Calculated properties

Formula; Space group; System; Theory; Remark; κ_lat(300 K) at a defect concentration of 1×10¹⁷ cm⁻³ [W m-1 K-1]; Phonon heat conductivity for 1 × 10¹⁸ defects per cubic centimetre at 300 K [W m-1 K-1]; Lattice heat conductivity for 1 × 10¹⁹ defects per cubic centimeter at 300 K [W m-1 K-1]; Phononic thermal conductivity at 300 K with 1 × 10²⁰ defects per cubic centimeter [W m-1 K-1]
3C-silicon carbide; #216; platinum replacing carbon, charge +2, no free-carrier scattering; HSE06 (partly with r²SCAN force constants) + T-matrix and Boltzmann transport; "the same calculation in r2SCAN missed its lab check on dopants that give free carriers; the defect's scattering is probably a little low; from a small supercell, whose images affect the defect strongly"; 538; 518; 410; 171